With PET-OMAD-S (machine-learned potential), we obtain for P substituting for Si (next to 1 Ge and 3 Si) in GeSi3 (P2/m) (1 in 24) an energy of substitution of 0.23 eV.
Calculations on substitutional P on the N site (P_N) (site 2 of 6) in AlGaN2 (Cm) (sublattice concentration 1/12) with PBEsol yield an energy of substitution of 3.15 eV.